Computed values

We ran HSE06 hybrid DFT on AgGaSSe (No. 1) (P1 order with 67% unlike pairs) (remark: doubtful: it includes the strain energy of another functional's geometry) and found that its relative energy vs. I212121 ordering is -1.621 meV per atom.

We ran GGA-PBEsol on GeSSe (No. 9) and found that its relative energy vs. I212121 ordering is -0.105 meV per atom.

When AsGaInP (No. 5) (C2 order) is calculated with PBE+D3 (remark: doubtful: it includes the strain energy of another functional's geometry), the relative energy vs. I212121 ordering is 1.090 meV per atom.

When BeCOSi (No. 25) is calculated with GGA-PBEsol, the relative energy vs. I212121 ordering is 9.601 meV per atom.